Calculated properties

According to TM, WPt2 [C2/m] has a density of states within about 0.4 eV of the Fermi level of 0.518 states/eV per atom.
According to optB88-vdW, ordered PtSe1.5Te0.5 [C2/m, monoclinic] has a density of states within about 0.4 eV of the Fermi level of 0.304 states/eV per atom.
According to DFT (PBEsol), BaCa3Al8 [Cm] has a density of states within about 0.4 eV of the Fermi level of 0.514 states/eV per atom.
According to OFR2, the zinc aluminum manganese sulfide Zn2Al3MnS8 [R-3m, rhombohedral] has a density of states within about 0.4 eV of the Fermi level of 0.140 states/eV per atom, a spin polarisation near the Fermi level of 93.02 % and a largest spin moment on one atom of 3.740 μB.
At the HSE06 hybrid DFT level, the neutral H interstitial in intermetallic Hf4PdCu [P4/mmm, tetragonal] (54-site supercell) shows a density of states within about 0.4 eV of the Fermi level of 0.516 states/eV per atom.
At the DFT (PBEsol) level, Hg substituting for In (next to 3 In and 6 La) in La3Co2In4 [P3] (1 in 12) shows a density of states within about 0.4 eV of the Fermi level of 0.826 states/eV per atom.
According to HISS, a neutral Bi-on-Te antisite defect in Y4GeBi2Te [P2/m, monoclinic] (32-site supercell) has a density of states within about 0.4 eV of the Fermi level of 0.140 states/eV per atom.
At the DFT-LDA level, a Zn substitutional on Al (10-fold site) in intermetallic ScV4Al8 [I4/mmm, tetragonal] (substituted fraction x = 1/16) shows a density of states within about 0.4 eV of the Fermi level of 0.756 states/eV per atom.
According to DFT (PBEsol), D019 MoCo3 [P63/mmc, hexagonal] has a density of states within about 0.4 eV of the Fermi level of 0.910 states/eV per atom, a spin polarisation near the Fermi level of -2.07 % and a largest spin moment on one atom of 0.314 μB.
According to DFT-LDA, hafnium ditelluride [P63mc, hexagonal] (remark: doubtful) has a density of states within about 0.4 eV of the Fermi level of 0.246 states/eV per atom.
At the DFT (PBEsol) level, a Li substitutional on Ni in trinickel silicide [Pm-3m, cubic] (substituted fraction x = 1/24) shows a density of states within about 0.4 eV of the Fermi level of 0.527 states/eV per atom.
At the DFT (PBEsol) level, intermetallic RhNi [I41/amd, tetragonal] shows a density of states within about 0.4 eV of the Fermi level of 1.624 states/eV per atom.